## GaN(0001), with three Cl for every four top Ga atoms, etch step *GaCl2 + HF(g) → *GaCl2-F + H (on 1 N) (HF splitting its H-F bond), 1.05 nm² cell
RPBE//r2SCAN+rVV10 results
remark: not checked against measurements; other bonds change too; the polar slab has an unscreened field
energy of reaction ΔE<sub>r</sub> for the same dissociation to the most energetically favorable product found (referenced to separated reactants, bonding not necessarily as written): 1.21 eV

## clean m-HfO<sub>2</sub>(001), etch step HBr(g) → Br (on 2 Hf) + H (on 1 O) (HBr splitting its H-Br bond, starting over Hf and O), A = 1.06 nm² per surface cell
HSE06-D3(BJ)//r2SCAN+rVV10 results
remark: not checked against measurements; other bonds change too; the surface is metastable, as it has a lower form
energy of reaction ΔE<sub>r</sub> for the same dissociation to the most energetically favorable product found (referenced to separated reactants, bonding not necessarily as written): -3.25 eV

## fluorinated wurtzite ZnO(0001), with 5.6 bridging F per nm², etch step *ZnF + HF(g) → *ZnF-F + H (on 1 O) (HF splitting its H-F bond), site with four O–Zn bonds (1.93, 1.93, 1.93, 1.98 Å) on one O in the starting structure, 1.08 nm² per cell
r2SCAN+rVV10 results
remark: not checked against measurements; other bonds change too; the polar slab has an unscreened field
energy of the same dissociation (from the separated reactants to its lowest product found, which may be bonded otherwise than in the equation): -1.01 eV

## bare anatase TiO<sub>2</sub> (101) slab, etch step *TiF2 + HF(g) → *TiF2-F + H (on 1 O) (HF splitting its H-F bond; once the site has reacted with 2 HF), A = 1.16 nm² per surface cell
RPBE//r2SCAN+rVV10 results
remark: not checked against measurements; other bonds change too
energy of reaction ΔE<sub>r</sub> for the same dissociation to the most energetically favorable product found (referenced to separated reactants, bonding not necessarily as written): -0.85 eV

## fluorinated α-Al2O3(0001), with 5.1 terminal F and 5.1 bridging F per nm², etch step *AlF2 + HF(g) → *AlF2-F + H (on 1 O) (HF splitting its H-F bond), 1.37 nm² cell
HSE06-D3(BJ)//r2SCAN+rVV10 results
remark: not checked against measurements; other bonds change too
energy of the same dissociation (from the separated reactants to its lowest product found, which may be bonded otherwise than in the equation): -0.66 eV

## amorphous InGaZnO4 with 6.9 OH per nm², etch step HBr(g) → Br (held as an anion, near the surface but with no covalent bond to it) + H (on 1 O) (HBr splitting its H-Br bond, starting over Ga and O), 1.16 nm² cell
HSE06-D3(BJ)//r2SCAN+rVV10 results
remark: not checked against measurements; one patch of a glass that a learned potential made; other bonds change too; the surface is metastable, as it has a lower form
energy of reaction ΔE<sub>r</sub> for the same dissociation to the most energetically favorable product found (referenced to separated reactants, bonding not necessarily as written): -2.07 eV

## GaAs(110), with one OH on each top Ga and one H on each top As, etch step *AsH + HF(g) → F (on 1 Ga) + *AsH-H (HF splitting its H-F bond), 1.35 nm² cell
rev-vdW-DF2//r2SCAN+rVV10 results
remark: not checked against measurements; an adsorbed atom ends beneath the surface; other bonds change too; the surface is metastable, as it has a lower form
energy of reaction ΔE<sub>r</sub> for the same dissociation to the most energetically favorable product found (referenced to separated reactants, bonding not necessarily as written): -0.12 eV

## hydroxylated monoclinic ZrO2(-111), with 4.5 bridging OH per nm², etch step HF(g) → F (on 1 Zr) + H (on 1 O) (HF splitting its H-F bond, starting over Zr and O), 1.33 nm² slab model
HSE06-D3(BJ)//r2SCAN+rVV10 results
remark: not checked against measurements; other bonds change too
energy of the same dissociation (from the separated reactants to its lowest product found, which may be bonded otherwise than in the equation): -1.56 eV